Compound; Case; Functional; Wiberg index of the bond between palladium and the ligand's endocyclic nitrogen; Wiberg bond order between Pd and coordinated water
dication [Pd(C3H4N2)2(H2O)2]²⁺ in water; "square planar, singlet, ligand bound by 2 ring N, protonated at ring N ×2; ligand, in any protonation state: pyrazole"; ωB97M-V/SMD//B3LYP-D4 with no outer waters; 0.46; 0.26